First-principles data

[rev-vdW-DF2//r2SCAN+rVV10] H/Ge(100)-(2×1) with H-Ge-Ge-H dimers, etch step (*Ge)2(*GeH)GeH + HF(g) + H2O(g) → (*Ge)2GeHF + *GeH2 + H2O(g) (HF breaking the Ge-Ge dimer bond, with H2O as the proton's relay), supercell cross-section 1.28 nm² (remark: r2SCAN+rVV10 missed its lab check on barriers): ΔE‡ relative to the adsorbed reactants = 1.37 eV
[RPBE//r2SCAN+rVV10] F/Si(100)-(2×1) with F-Si-Si-F dimers, etch step (*Si)SnF3 → *SiF + SnF2(g) (SnF2 leaving; once the site has reacted with 2 F2; Sn in place of the reacting Si atom), supercell cross-section 1.18 nm² (remark: r2SCAN+rVV10 missed its lab check on barriers): activation energy = 0.30 eV, overall energy barrier (largest increase from any state to a subsequent one, including desorption) = 0.30 eV
[rev-vdW-DF2//r2SCAN+rVV10] hydroxylated β-Ga2O3(010) surface (5.8 terminal OH nm⁻², 5.8 bridging OH nm⁻²), reaction O-H* + ZnCl2 → O-ZnCl* + HCl (first ligand exchange), periodic surface cell, 1.37 nm² (remark: r2SCAN+rVV10 missed its lab check on barriers; a higher saddle may lie on the way; a lower path may exist; the saddle covers only a later part of the step): forward reaction barrier from the adsorbed state = 1.26 eV
[RPBE//r2SCAN+rVV10] hydroxylated hexagonal La2O3(0001) surface with 10.0 OH/nm², reaction O-H* + Ti(NMe2)4 → O-Ti(NMe2)3* + HNMe2 (first ligand exchange), periodic surface cell, 1.20 nm² (remark: r2SCAN+rVV10 missed its lab check on barriers): forward reaction barrier from the adsorbed state = 0.55 eV, transition-state energy relative to the separated reactants = 1.62 eV, reverse reaction barrier relative to the adsorbed product state = 0.64 eV, overall energy barrier including desorption (largest rise from any state to a later one) = 1.62 eV
[r2SCAN+rVV10] OH-terminated α-cristobalite SiO2(101), 4.9 single SiOH/nm², reaction O-SiMe2Cl* + O3 → O-SiMeCl(OOOMe)* (oxidant's insertion; following O-H* + SiMe2Cl2 → O-SiMe2Cl* + HCl; the grafted Si is bonded to one O of the surface), periodic surface cell, 1.63 nm² (remark: not checked against measurements; one determinant describes ozone poorly): forward reaction barrier from the adsorbed state = 0.79 eV, transition-state energy relative to the separated reactants = 0.69 eV, activation energy of the reverse reaction = 3.55 eV, energetic span of the reaction path (largest rise from any state to a later one) = 0.79 eV
[RPBE//r2SCAN+rVV10] H-terminated Si0.5Ge0.5(100)-(2×1) with one H per dimer atom, etch step Cl2(g) → Cl (on a further Si) + Cl (on the site's neighbour Si), with the surface's Si-Si parted, and Si-H formed (the first reaction of Cl2 near the Si-Si back bond of (*GeH)(*Si)2SiH), near the site: one Si that starts bonded to Si at 2.35, Ge at 2.38, Ge at 2.40 and Ge at 2.41 Å, 1.22 nm² cell (remark: r2SCAN+rVV10 missed its lab check on barriers; another bond may react more easily; one random arrangement of the alloy; the path was followed in a higher electronic state): ΔE‡ relative to the adsorbed reactants = 0.27 eV, transition-state energy relative to the separated reactants = 0.34 eV, reverse activation energy from an intermediate = 1.37 eV, overall E_a (max. rise from any state to a later state) = 0.34 eV
[RPBE//r2SCAN+rVV10] β-Si3N4(0001) with 6.0 Si-H and 6.0 NH per nm², etch step (*N)2(*NH)SiH + HF(g) + NH3(g) → (*N)(*NH)SiHF + *NH + NH3(g) (HF breaking the Si-N back bond (to *N), with NH3 as the proton's relay), supercell cross-section 1.50 nm² (remark: r2SCAN+rVV10 missed its lab check on barriers): ΔE‡ relative to the adsorbed reactants = 1.25 eV, transition-state energy relative to the separated reactants = 0.68 eV, activation energy of the reverse reaction starting from the adsorbed products = 0.16 eV
[HSE06-D3(BJ)//r2SCAN+rVV10] H-covered GaN(0001)-2×2 with N adatoms, reaction Ga(CH3)3(g) + H* → Ga(CH3)2* + CH4(g) (exchange with a surface group; the molecule's C atom bonds to the surface group's H atom, and the rest of the molecule stays on the surface) at a surface N adatom, 1.05 nm² cell (remark: not checked against measurements; a lower path may exist): forward reaction barrier from the adsorbed state = 1.19 eV, overall energy barrier including desorption (largest rise from any state to a later one) = 1.19 eV
[HSE06-D3(BJ)//r2SCAN+rVV10] Cl/Ge(001)-(2×1), reaction Sn (second layer) + Ge (top layer) → Sn (top layer) + Ge (second layer) (direct exchange between the top two layers; the two bonded atoms swap places directly, with no adatom or vacancy to help), periodic surface cell, 2.56 nm² (remark: not checked against measurements; a structure isn't fully relaxed; its electronic state is in doubt): activation energy = 2.54 eV, activation energy of the reverse reaction = 2.74 eV
[r2SCAN+rVV10] InAs(110) (clean surface), etch step CHF3(g) → CHF2 (on 1 As) + F (on 1 In) (CHF3 breaking its C-F bond), supercell cross-section 1.57 nm² (remark: not checked against measurements): ΔE‡ relative to the adsorbed reactants = 1.26 eV, transition-state energy relative to the separated reactants = 0.94 eV, reverse barrier height = 1.41 eV, overall E_a (max. rise from any state to a later state) = 1.26 eV
[HSE06-D3(BJ)//r2SCAN+rVV10] (-111) surface of monoclinic HfO2, hydroxylated with 2.3 terminal and 2.3 bridging OH per nm², reaction O-H* + O-Mg(C5H5)* → (O)2Mg* + CpH (later ligand exchange; following O-H* + MgCp2 → O-Mg(C5H5)* + CpH; the grafted Mg is bonded to two O and one OH of the surface), slab area 1.31 nm² per cell (remark: r2SCAN+rVV10 missed its lab check on barriers): activation energy = 1.41 eV, reverse barrier height measured from the adsorbed product state = 0.04 eV, overall energy barrier including desorption (largest rise from any state to a subsequent one) = 2.70 eV
[HSE06-D3(BJ)//r2SCAN+rVV10] Ta2O5 (amorphous, OH surface density 4.7/nm²), etch step *Ta + *OH + HCl(g) + H2O(g) → *Ta-Cl + H2O(g) + H2O(g) (HCl turning OH into H2O, with H2O as the proton's relay), initial-state d(Ta–O) = 1.90, 1.90, 1.90, 2.04, 2.09, 2.10 Å, 1.27 nm² surface cell (remark: not checked against measurements; a higher saddle may lie on the way; one patch of a glass that a learned potential made; the saddle covers only a later part of the step; the surface is metastable, as it has a lower form): ΔE‡ relative to the adsorbed reactants = 0.14 eV, transition-state energy relative to the separated reactants = -1.03 eV
[r2SCAN on r2SCAN+rVV10 geometries] amorphous HfSiO4, reaction Hf-O + H2S → Hf-SH + H-O of one molecule with one Hf-O bond, at the bond with the lowest transition state found (remark: barely checked against measurements; a learned potential made the glass; probably about 0.2 eV too low, to judge by coupled cluster on molecules; the search is unsure in glasses with a metal; the attacked bond doesn't fully break; a higher saddle may lie on the way): ΔE‡ relative to the molecule's lowest minimum beside the bond = 0.72 eV
[rev-vdW-DF2//r2SCAN+rVV10] amorphous Si2N2O with NH2, OH and NH surface densities of 1.7, 3.4 and 3.4 nm⁻², respectively, etch step (*O)2Si(OH)2 + H2O(g) → (*O)Si(OH)3 + *OH (H2O breaking the Si-O back bond; once the site has reacted with 1 H2O), at the silicon atom originally bound to oxygen at 1.60, 1.63, 1.63 and 1.63 Å, with the 1.60 Å bond being cleaved, 1.18 nm² slab model (remark: r2SCAN+rVV10 missed its lab check on barriers; its edge-sharing tetrahedra may be unusually reactive; one patch of a glass that a learned potential made; one site of one small amorphous model; the surface is metastable, as it has a lower form): ΔE‡ relative to the adsorbed reactants = 1.40 eV, transition-state energy relative to the separated reactants = 0.64 eV, reverse barrier height = 1.38 eV
[RPBE//r2SCAN+rVV10] 4H-SiC(0001), with one H on each top Si atom, reaction Si-H* + ZnEt2 → Si-ZnEt* + C2H6 (ligand exchange on a hydrogen-ended surface), slab area 0.98 nm² per cell (remark: not checked against measurements; on the hexagonally stacked one of this polytype's two terraces): barrier height ΔE‡ referenced to the adsorbed reactant state = 1.98 eV, transition-state energy relative to the separated reactants = 2.22 eV, reverse barrier height measured from the adsorbed product state = 2.53 eV, overall energy barrier including desorption (largest rise from any state to a subsequent one) = 2.22 eV
[rev-vdW-DF2//r2SCAN+rVV10] bare α-Al2O3(0001), reaction SiH2(NEt2)2 → SiH2(NEt2)* + NEt2* (dissociative adsorption), 1.37 nm² cell (remark: r2SCAN+rVV10 missed its lab check on barriers; the saddle may be that of another motion): barrier height ΔE‡ referenced to the adsorbed reactant state = 1.47 eV, transition-state energy relative to the separated reactants = -1.68 eV, activation barrier for the reverse reaction = 0.01 eV
[r2SCAN+rVV10] otherwise clean InP(111)A 2×2 surface, reaction Cl* + H* → HCl(g) (recombinative desorption) at two bonded surface atoms (In-Cl and P-H), periodic surface cell, 1.80 nm² (remark: this method missed its lab check on barriers): activation energy = 1.19 eV, reverse reaction barrier relative to the adsorbed product state = 0.10 eV, overall energy barrier including desorption (largest rise from any state to a later one) = 1.46 eV
[ωB97M-V//r2SCAN+rVV10] clean (001) facet of m-WO3, etch step SF4(g) → F (on 1 W) + SF3 (on 1 O) (SF4 breaking its S-F bond), 1.08 nm^2 surface supercell (remark: not checked against measurements; a higher saddle may lie on the way): intrinsic barrier from the adsorbed state = 1.56 eV, transition-state energy relative to the separated reactants = 0.62 eV, activation energy of the reverse reaction = 0.82 eV, effective barrier, defined as the largest rise from any state to a later state = 1.56 eV
[rev-vdW-DF2//r2SCAN+rVV10] GaSb(110) (clean surface), etch step CH3Cl(g) → CH3 (on 1 Sb) + Cl (on 1 Ga) (CH3Cl breaking its C-Cl bond), supercell cross-section 1.58 nm² (remark: not checked against measurements): ΔE‡ relative to the adsorbed reactants = 0.49 eV, transition-state energy relative to the separated reactants = 0.07 eV, reverse barrier height = 1.37 eV, overall E_a (max. rise from any state to a later state) = 0.49 eV
[RPBE//r2SCAN+rVV10] adsorbate-free zinc-blende ZnS(110) surface, etch step CHF3(g) → CHF2 (on 1 S) + F (on 1 Zn) (CHF3 breaking its C-F bond), 1.22 nm^2 surface supercell (remark: not checked against measurements): intrinsic barrier from the adsorbed state = 1.87 eV, transition-state energy relative to the separated reactants = 2.01 eV, activation energy of the reverse reaction = 1.08 eV, effective barrier, defined as the largest rise from any state to a later state = 2.01 eV
[HSE06-D3(BJ)//r2SCAN+rVV10] ZrF4 (β polymorph), (-111) surface, ligand transfer F* + AlH(CH3)2 → H* + AlF(CH3)2, which hands H to a top Zr atom (originally bonded to 6 F), 1.80 nm^2 surface supercell (remark: r2SCAN+rVV10 missed its lab check on barriers; a higher saddle may lie on the way; a lower path may exist): intrinsic barrier from the adsorbed state = 0.53 eV, transition-state energy relative to the separated reactants = -1.03 eV, activation energy of the reverse reaction, measured from the adsorbed products = 0.11 eV, overall barrier including desorption (largest rise from any state to a later one) = 2.08 eV
[rev-vdW-DF2 on r2SCAN+rVV10 geometries] amorphous Zr2Al2O7, reaction Zr-O + H2 → Zr-H + H-O of one molecule with one Zr-O bond, at the bond with the lowest transition state found (remark: barely checked against measurements; a learned potential made the glass; probably about 0.2 eV too low, to judge by coupled cluster on molecules; the search is unsure in glasses with a metal): ΔE‡ relative to the molecule's lowest minimum beside the bond = 0.39 eV
[rev-vdW-DF2 on r2SCAN+rVV10 geometries] SrTiO3 with an amorphous structure, reaction Ti-O + H2 → Ti-H + H-O of one molecule with one Ti-O bond, single site picked for low TS energy, d(Ti–O) = 1.79 Å, attacked Ti coordination 5 O, leaving O coordination 1 Ti + 3 Sr, angles to the bond at that O = 108°, 119°, 131° (remark: barely checked against measurements; a learned potential made the glass; other bonds change too; probably about 0.2 eV too low, to judge by coupled cluster on molecules; the search is unsure in glasses with a metal; reducing the cations instead may be far more favourable; includes the molecule's move from another atom, where it may react more easily; the attacked bond doesn't fully break): ΔE‡ relative to the molecule's lowest minimum beside the bond = 0.43 eV
[HSE06-D3(BJ)//r2SCAN+rVV10] bare anatase TiO2 (001) slab, etch step *TiBr3 + HBr(g) → *TiBr3-Br + H (on 1 O), where Br is shared with Ti (HBr splitting its H-Br bond; once the site has reacted with 3 HBr), 1.28 nm^2 surface supercell (remark: not checked against measurements; a higher saddle may lie on the way; the saddle covers only a later part of the step; the surface is metastable, as it has a lower form): energy barrier referenced to an intermediate = 1.24 eV, transition-state energy relative to the separated reactants = -0.05 eV